Calculated properties

With r2SCAN, we obtain for Ca2ZrPbO6 in P21/c (on the lattice of Sr2ZrPbO6) a calculated E_gap of 2.36 eV. Calculations on rhombohedral K₂CdSnBr₆ in R3 with DD-RSH-CAM yield a calculated minimum direct energy gap of 3.801 eV. Calculations on Cd2SnS2Te in I4/mmm (on the lattice of Pb2SnS2Te) with HSE06 yield a N(E) within ~0.2 eV of EF of 0.079 states/eV per atom. With HSE06, we obtain for tetragonal HfNi₄S₄ in I-42m ((110) in-plane biaxial strain of +1%, no out-of-plane cell relaxation) a N(E) within ~0.2 eV of EF of 0.585 states/eV per atom, a strain energy per atom of 2.185 meV atom⁻¹ and an average in-plane normal stress (+ tensile, − compressive) of 2.055 GPa.